DFT results

YTh2MnC3 in P4/mmm, no. 123 by r²SCAN → cell volume per atom 18.2 Å³ per atom
InSi6 in Cmmm, no. 65 by r²SCAN → cell volume per atom 21.1 Å³ per atom
ZrCo3Rh4 in I4/mmm, no. 139 by r²SCAN → formation energy from the elements -0.24 eV per atom
ScCrC2 in P63/mmc, double counting: fixed, bands: pbesol, kelvin: 600 by PBEsol+DMFT at 600 K with a fixed double counting → share of the density of states projected onto magnetic ions at the poorer gap edge in dynamical mean-field theory (0 if there is no gap or a wide band sets it) 0.00 %
germanium disulfide in P-3m1, no. 164 by HSE06 → calculated band gap 1.49 eV [experiment: GeS2 (phase not stated): band gap = 3.4 eV]
Sr2PtPI in R3m, no. 160 by r2SCAN+rVV10 → compression modulus 47 GPa
Ag2Ge2RuS5 in P21/c, no. 14 by r2SCAN+rVV10 → cell volume per atom 19.8 Å³ per atom
Co3Cu5 in Pmmm, no. 47, double counting: fixed, bands: pbesol, kelvin: 600 by PBEsol+DMFT at 600 K with a fixed double counting, paramagnetic → calculated paramagnetic-phase band gap from dynamical mean-field theory 0.0 eV, DFT+DMFT mass enhancement factor 2.37, DMFT Sommerfeld coefficient per mole of formula units 69.1 mJ/(mol K²), largest long-lived local moment of the paramagnet along a single axis from dynamical mean-field theory 0.94 μ_B, max. local √⟨m_z²⟩ (DMFT) 1.64 μ_B
Mo3GaC2 in P63/mmc, no. 194, nonmagnetic calculation by r²SCAN → ρ 8.69 g cm⁻³, cohesive energy 5.88 eV per atom, DOS(E_F) 0.415 per eV per atom
PbSb2Te4 in C2/m, no. 12, nonmagnetic calculation by r²SCAN → cell volume per atom 36.9 Å³ per atom
La4CuP4O in C2/m, no. 12 by r2SCAN+rVV10 → calculated band gap 0.00 eV
MoF6·H2O in Cm, no. 8 by r2SCAN+rVV10 → ρ 3.38 g cm⁻³, E_hull (compound itself excluded from the hull) 44 meV/atom, cohesive energy 4.09 eV per atom
BiMnF6 in P21, no. 4 by r2SCAN+U+rVV10 (remark: the magnetic order is undecided) → maximum on-site magnetic moment 3.26 μ_B, saturation magnetic polarisation J_s 0.45 T, energy of the lowest non-ferromagnetic order relative to the ferromagnetic state 0.0 meV per magnetic atom
La6Co5GeC5 in Pmmm, no. 47 by r²SCAN → shear elastic modulus 39 GPa, Young's modulus of elasticity 103 GPa
Na3Zn2P3 in Imma, no. 74, nonmagnetic calculation by r²SCAN → formation energy from the elements -0.46 eV per atom
InSbO3 in Pnma, no. 62 by r2SCAN+rVV10 → cell volume per atom 14.3 Å³ per atom
Ti3SiO6 in Pca21, no. 29 by r2SCAN+U → ρ 4.19 g cm⁻³
Cu5FeSc6O13 in P-6m2, no. 187 by r2SCAN+U → maximum on-site magnetic moment 3.76 μ_B, saturation magnetic polarisation J_s 0.00 T, energy of the lowest non-ferromagnetic order relative to the ferromagnetic state -259 meV per magnetic atom
Ni2Pd3 in P-3m1, no. 164, u: 3.0, double counting: fixed, bands: r2scan, kelvin: 600 by r2SCAN+DMFT at 600 K with U = 3 eV and a fixed double counting, paramagnetic → calculated paramagnetic-phase band gap from dynamical mean-field theory 0.0 eV, largest long-lived local moment of the paramagnet along a single axis from dynamical mean-field theory 0.52 μ_B, max. local √⟨m_z²⟩ (DMFT) 1.12 μ_B
CsAg(NO3)F in P-6m2, no. 187 by r²SCAN → shear elastic modulus 6 GPa, Young's modulus of elasticity 18 GPa
Cs4LiInSn3 in P1 by HSE06 → calculated smallest direct band-gap energy E_g,dir 0.94 eV, calculated E_g^SOC 0.73 eV
Bi2Mn3O9 in I23, no. 197 by r2SCAN+U → formation energy from the elements -1.58 eV per atom
AgOF in P-1, no. 2 by spin-polarised G₀W₀@HSE06 (with PBEsol+U's spin-orbit coupling added) → splitting between majority- and minority-spin CBMs (HSE06-based G0W0, SOC included) 0.00 eV
SrO2 in P-6m2 by r²SCAN → calculated band gap 2.38 eV